Calculated properties

We ran DFT-LDA on B2SbP [P-4m2] and found that its mass density is 5.123 g/cm3, its mean nearest-neighbour distance is 2.049 Å, its average distance d_avg from Sb to the 4 nearest atoms is 2.196 Å and its average distance d_avg from P to the 4 nearest atoms is 2.000 Å.

We ran PBE+D3(BJ) on a nanosheet of HfVTe4 [P2/m] (2-layer) and found that its cleavage energy is 0.61 J m-2.

When a Mn-on-Co substitution (Mn(Co)) in TiNbCo3Al3 [R-3m] (on 1 of 12 sublattice sites) is calculated with GGA-PBEsol, the a-axis lattice constant is 5.363 Å, the c-axis length is 12.77 Å, the average distance from the impurity site to the 12 nearest atoms is 2.678 Å and the per-atom volume change ΔV/V0 is 0.574 %.

When the (010) surface of CrVP2 [Imm2] (6.3 Å film) is calculated with CHGNet 0.3.0 (machine-learned potential), the γ_surf is 1.58 J m-2.

We ran BLYP on the (110) face of rock-salt ScS (film 14.6 angstroms in thickness) and found that its γ_surf is 0.80 J m-2.

When the (110) face of B2 NiAl (film 12.3 angstroms in thickness) is calculated with GGA-PBEsol, the electronic DOS in a window of about ±0.2 eV centered on the Fermi energy is 0.494 states/eV per atom.

We ran r2SCAN+D3(BJ) on TeSe2 [C2] and found that its theoretical electronic band gap is 0.81 eV.

When a neutral P-on-Al antisite (next to 1 As and 3 P) in Ga3Al2PAs4 [Cm] (30-atom cell, from the pure elements) is calculated with r2SCAN meta-GGA, the defect formation enthalpy ΔHf is 3.33 eV.